Simulation summary

rhombohedral BaTiO$_3$ (R3m), fluorine interstitial
functional: HSE
remark: the guest may have taken a host atom's site
d$_{min}$(F–Ti), q = +2: 2.10 Å

Pb$_2$ZrTiO$_6$ (R3m), substitutional fluorine on the oxygen site, on the 9b site with 1 Ti + 1 Zr neighbours at a mean 2.05 Å
functional: r²SCAN
d$_{min}$(F–Ti), q = +1: 2.12 Å
fluorine displacement from the lattice site in the +1 charge state: 0.08 Å
d$_{min}$(F–Ti), q = 0: 2.08 Å
fluorine displacement from the lattice site in the 0 charge state: 0.11 Å

anatase TiO$_2$ (I4$_1$/amd), substitutional fluorine on the oxygen site
functional: HSE
d$_{min}$(F–Ti), q = +1: 2.07 Å
fluorine displacement from the lattice site in the +1 charge state: 0.10 Å